Calculated properties

The reaction Si-H + HBr → Si-Br + H2 of one molecule with one Si-H bond in hydrogenated a-SiC containing 42 atom % H (Si₄₀C₄₄H₆₀ supercell) (at one 1.49 Å bond picked for a low transition state, with the attacked Si bonded to 1 H and 3 C, and the leaving H to 1 Si, in the product) was studied in r²SCAN+rVV10 (remark: the glass is a bond-switching model), where its Bader charge on Si at the site of attack equals 2.72 e and its atoms-in-molecules (AIM) net charge of the molecule's bromine equals -0.71 e.
The reaction Si-OH + HBr → Si-Br + H2O of one molecule with one Si-OH bond in OH-containing amorphous SiO₂ (OH/Si molar ratio 1/6, cell composition Si₃₆O₇₅H₆) (at one 1.62 Å bond picked for a low product, with the attacked Si bonded to 4 O, and the leaving O to 1 H and 1 Si at an angle of 118° to the bond, at the transition state) was studied in r²SCAN+rVV10 (remark: the glass is a bond-switching model), where its Bader charge on Si at the site of attack equals 3.15 e, its leaving O Bader charge equals -1.39 e, its atoms-in-molecules (AIM) net charge of the molecule's bromine equals -0.68 e and its QTAIM charge of the transferred H atom equals 0.66 e.
Within r²SCAN+rVV10, the reaction Si-Si + HCl → Si-Cl + H-Si of one molecule with one Si-Si bond in silicon-rich amorphous SiN:H network in which H makes up 13% of the atoms (Si₅₂N₅₆H₁₆ cell) (at one 2.43 Å bond picked for a low transition state, with the attacked Si bonded to 3 N and 1 Si, and the leaving Si to 1 H, 2 N and 1 Si at angles of 106°, 110° and 117° to the bond, before the molecule comes) (remark: the glass is a bond-switching model) is found to have a Bader charge on Si at the site of attack of 2.22 e and a leaving Si Bader charge of 2.26 e.
The reaction Si-O + NH3 → Si-NH2 + H-O of one molecule with one Si-O bond in amorphous phase of Y₂Si₂O₇ (at one 1.65 Å bond picked for a low product, with the attacked Si bonded to 4 O, and the leaving O to 1 Si and 2 Y at angles of 92° and 122° to the bond, at the transition state) was studied in r²SCAN+rVV10 (remark: a learned potential made the glass; other bonds change too), where its Bader charge on Si at the site of attack equals 3.19 e, its leaving O Bader charge equals -1.41 e, its atoms-in-molecules (AIM) net charge of the molecule's nitrogen equals -1.62 e and its QTAIM charge of the transferred H atom equals 0.53 e.
The reaction Si-O + H2S → Si-SH + H-O of one molecule with one Si-O bond in organosilicate glass (SiCOH) with CH3/Si = 1/3 (Si₃₀C₁₀O₅₅H₃₀ model) (before reaction, molecule next to a 1.6 Å scissile bond chosen as representative, where the attacked silicon has 4 O ligands and the leaving oxygen binds 2 Si at 145° to the bond) was studied in r²SCAN+rVV10 (remark: the glass is a bond-switching model), where its Bader charge on Si at the site of attack equals 3.27 e, its leaving O Bader charge equals -1.63 e, its atoms-in-molecules (AIM) net charge of the molecule's sulfur equals 0.08 e and its QTAIM charge of the transferred H atom equals -0.03 e.
Within r²SCAN+rVV10, the reaction Si-H + CH3OH → Si-OCH3 + H2 of one molecule with one Si-H bond in hydrogenated amorphous silicon, with 10% H (modelled as H12Si108) (at one 1.5 Å bond picked for a low transition state, with the attacked Si bonded to H at 1.50, Si at 2.32, Si at 2.36 and Si at 2.37 Å, and the leaving H to 1 Si, in the product) (remark: a learned potential made the glass) is found to have a Bader charge on Si at the site of attack of 0.96 e and an atoms-in-molecules (AIM) net charge of the molecule's oxygen of -1.40 e.
The reaction Si-Si + HBr → Si-Br + H-Si of one molecule with one Si-Si bond in x = 1.75 composition of a-SiOₓ modeled by Si₄₀O₇₀ (in the reacted configuration of a chosen 2.32 Å Si–Si bond whose attacked Si is bonded to 3 O and 1 Si and whose leaving Si is bonded to 2 O and 2 Si at 106°, 106° and 117° to it) was studied in r²SCAN+rVV10 (remark: the glass is a bond-switching model; other bonds change too), where its Bader charge on Si at the site of attack equals 3.11 e, its leaving Si Bader charge equals 1.94 e, its atoms-in-molecules (AIM) net charge of the molecule's bromine equals -0.67 e and its QTAIM charge of the transferred H atom equals -0.76 e.
Within r²SCAN+rVV10, the reaction Si-O + CH3OH → Si-OCH3 + H-O of one molecule with one Si-O bond in amorphous SiOCN with 11% H (modelled as Si40O40N18C10H14) (at one 1.63 Å bond picked for a low transition state, with the attacked Si bonded to 4 O, and the leaving O to 2 Si at an angle of 144° to the bond, at the transition state) (remark: the glass is a bond-switching model) is found to have a Bader charge on Si at the site of attack of 3.25 e, a leaving O Bader charge of -1.53 e, an atoms-in-molecules (AIM) net charge of the molecule's oxygen of -1.32 e and a QTAIM charge of the transferred H atom of 0.63 e.
Within r²SCAN+rVV10, the reaction Si-O + HCl → Si-Cl + H-O of one molecule with one Si-O bond in low-density amorphous form of SiO₂ (state: before adding the molecule, site: one bond picked for low E_TS, r = 1.62 Å, attacked Si coordination: 4 O, leaving O coordination: 2 Si at 123° to the bond) (remark: the glass is a bond-switching model) is found to have a Bader charge on Si at the site of attack of 3.26 e and a leaving O Bader charge of -1.62 e.
Within r²SCAN+rVV10, the reaction Si-N + HCl → Si-Cl + H-N of one molecule with one Si-N bond in amorphous Hf2Si2O5N2 (at one 1.75 Å bond picked for a low transition state, with the attacked Si bonded to 2 O and 2 N, and the leaving N to 3 Si at angles of 110° and 120° to the bond, at the transition state) (remark: a learned potential made the glass; other bonds change too; the attacked bond doesn't fully break; a higher saddle may lie on the way) is found to have a Bader charge on Si at the site of attack of 3.15 e, a leaving N Bader charge of -2.17 e, an atoms-in-molecules (AIM) net charge of the molecule's chlorine of -0.54 e and a QTAIM charge of the transferred H atom of 0.43 e.